We ran DFT-PBEsol on the (100) face of Ta2Ru5As in Pbam, orthorhombic (5.4 Å film) and found that its theoretical bandgap energy is 0.0 eV. We ran DFT-r2SCAN on BeCd3Te4 in I-42m and found that its average volume per atom is 32 Å³/atom. When zirconium at the lead position in PbO2 in Pnma, orthorhombic (1 in 8) is calculated with DFT-HSE06 (remark: doubtful: it includes the strain energy of another functional's geometry), the substitutional energy is -8.5 eV. When Al6As5N in P31m, trigonal is calculated with DFT-PBEsol, the absorption edge at α = 10 μm⁻¹ is 2.620 eV, the R(589 nm) is 33.78 %, the 589 nm refractive index is 3.772, the extinction coefficient at 589 nm is 0.110, the 193 nm refractive index is 1.262 and the extinction coefficient at 193 nm is 2.579.